Calculated properties

DFT-r2SCAN run on SrPtSn in Pnma finished: reflectance (λ = 450 nm) = 42 %, reflectance (λ = 550 nm) = 39 %, reflectance (λ = 633 nm) = 51 %, reflectance (λ = 650 nm) = 51 %